Within r²SCAN+D3(BJ)-ATM, hafnium-site vanadium (site 1 of 2) in Hf2Ti2S5Se3 (space group P3m1, #156) (on 1 of 8 sublattice sites) (remark: doubtful: the moment doesn't fit the electron count, so bands are partly filled on this k-mesh) is found to have a net μ_spin per cell of 1.185 μ_B and a highest spin magnetic moment among all atomic sites of 1.414 μ_B.
Within DFT-r2SCAN, Ca2Zn2CuAl (space group Cmcm, #63) is found to have a ΔEf of -0.3 eV/atom.
A neutral vacancy on the iron sublattice in Cr2FePt9 (space group P4/mmm, #123) (48 atoms/cell) was studied in DFT-r2SCAN, where its mean radial displacement of the defect's first coordination shell (positive outward) equals -0.014 angstrom and its greatest distance moved by any host atom equals 0.030 angstrom.
Within DFT-HSE06, Al4GaP3As2 (space group Cm, #8) is found to have a calculated width of the largest electronic gap close to EF of 1.936 eV and a calculated energy separation between the highest filled and lowest empty states of 1.936 eV.
Within DFT-HSE06, the (101) surface of VPt3Zn2 (space group P4/mmm, #123) (10.7 Å slab) is found to have a density of states within about 0.2 eV of the Fermi energy of 0.410 states/eV per atom.
Rh4LiSn7 (space group P1, #1) (intermediate pair configuration) was studied in MACE-MPA-0 (machine-learned potential) (remark: doubtful: the cell, or its vacuum, may be too small for this result), where its pair association energy (negative favors association) equals 0.154 eV.
Within DFT-PBEsol, the (001) surface of Pt4In (space group Imma) (6.9 Å film) is found to have a density of states within about 0.2 eV of the Fermi energy of 1.042 states/eV per atom.
Within PBEsol+SOC, sulfur-site ruthenium (site 8 of 8) in AsS2 (space group P2_1, #4) (on 1 of 16 sublattice sites) (remark: doubtful: the moment doesn't fit the electron count, so bands are partly filled on this k-mesh) is found to have a net μ_spin per cell of 1.836 μ_B, a highest spin magnetic moment among all atomic sites of 0.643 μ_B and a magnitude of the largest atomic orbital magnetic moment of 0.043 μ_B.
Within DFT-PBEsol, the (110) surface of CrRu5Al4 (space group P4/mmm, #123) (4.2 Å slab) (remark: doubtful: the cells may be in different spin or electronic states, so their differences needn't come from the stated change) is found to have a density of states within about 0.2 eV of the Fermi energy of 1.237 states/eV per atom.
The (111) surface of Ni2Si (space group Fm-3m, #225) (9.1 Å slab) was studied in DFT-HSE06, where its WF equals 4.8 eV. Experiment gives Ni2Si (Pnma) a work function of 4.9 eV.
Within r²SCAN+SOC, zirconium-site hafnium (next to 4 Sc and 8 Zr) in Sc4Zr5 (space group I4/mmm, #139) (on 1 of 15 sublattice sites) is found to have a density of states within about 0.4 eV of the Fermi energy of 1.328 states/eV per atom.
Titanium-site niobium in TiSi2 (space group P3_212, #153) (on 1 of 9 sublattice sites) was studied in DFT-PBEsol, where its energy of substitution equals -0.1 eV.
Aluminum-site tin in HfCu2Al (space group P6_3/mmc, #194) (on 1 of 8 sublattice sites) was studied in optB88-vdW, where its density of states within about 0.4 eV of the Fermi energy equals 0.348 states/eV per atom.
Within HSEsol, the (100) surface of V4Cr5 (space group I4/mmm, #139) (8.6 Å slab) is found to have a calculated band gap Eg of 0.0 eV.
Within DFT-HSE06, the (10-10) surface of Y3Au5 (space group P-62m, #189) (18.9 Å slab) is found to have a calculated band gap Eg of 0.0 eV.
Mg2Rh (space group P-62m) was studied in DFT-PBEsol, where its ΔEf equals -0.3 eV/atom.
Within HSE06+D3, a 2D sheet of AuAlClBr3 (space group P1, #1) (number of layers: 2) is found to have a cleavage energy Ecl of 0.1 J/m^2.
Within r²SCAN+D3(BJ), neutral antisite tin on the tellurium sublattice (site 4 of 5) in Zr4SnSe5Te5 (space group P3m1, #156) (45 atoms/cell) is found to have a density of states within about 0.4 eV of the Fermi energy of 0.308 states/eV per atom.
Within DFT-r2SCAN, the (100) surface of Zr2AgAl (space group I4/mmm, #139) (8.6 Å slab) is found to have an average distance from each atom to its closest neighbor of 2.917 angstrom, a film thickness (nucleus to nucleus) of 6.540 angstrom and a minimum interatomic distance of 2.883 angstrom.
CuMo7N8 (space group Aem2, #39) (intermediate pair configuration) was studied in r²SCAN+SOC (remark: doubtful: the cells may differ in a second way, such as a distortion that only some of them made, so their differences needn't come from the stated change), where its density of states within about 0.4 eV of the Fermi energy equals 0.358 states/eV per atom.
Within N12, the (11-20) surface of HgZn3Se4 (space group P3m1) (4.1 Å film) (remark: doubtful: it includes the strain energy of another functional's geometry) is found to have a surface formation energy of 0.1 J/m^2.
Within DFT-PBEsol, Cr4Ru8Be3Sn (space group Pm-3m, #221) is found to have a cell volume per atom of 12 Å³/atom.
Within HISS, gallium-site silicon in Ti6Ga2C (space group Fm-3m, #225) (on 1 of 8 sublattice sites) (remark: doubtful) is found to have a net μ_spin per cell of 12.56 μ_B.
AlPtNi12Cu2 (space group I4/mmm, #139) was studied in HISS, where its density of states within about 0.4 eV of the Fermi energy equals 0.211 states/eV per atom, its spin polarization around the Fermi energy equals 0.45 % and its highest spin magnetic moment among all atomic sites equals 1.023 μ_B.